First-principles data

Formula; Space group; System; Theory; Remark; Result
In2TiTe3; P21/m; -; r2SCAN+rVV10; -; mean first-shell distance ⟨R⟩ for the Te site 2.829 Å
GaHfMnPd; F-43m, no. 216; -; rMS-RPBEl; -; V/N 14.9 Å³/atom
FeCo4Ga3; R-3m; -3% biaxial strain in the (0001) plane; MACE-MPA-0 (machine-learned potential); -; V/N 11.5 Å³/atom
hydrogen iodide; Pnma, no. 62; -; SCAN; doubtful: it includes the strain energy of another functional's geometry; formation energy per atom -0.11 eV/atom
AgCo9Cu2; P-1, no. 2; P-1-type order, 50% pairs of dissimilar atoms; GGA-PBEsol; -; formation energy per atom 0.21 eV/atom
Au5Ti3; P4/mmm, no. 123; -; r²SCAN; -; "a 3.429 Å; cell parameter along the c axis 11.56 Å; ρ 13.78 g/cm3; ⟨d_NN⟩ 2.805 Å; shortest Ti–neighbor distance in the first coordination shell 2.799 Å; largest Ti–ligand distance in the first coordination shell 2.953 Å"
Cr2VNb2N5; P1; -; HSE; doubtful; theoretical E_gap 0.00 eV
BeS3TeZn3; R3m, no. 160; -; GGA-PBEsol; -; theoretical E_gap 1.46 eV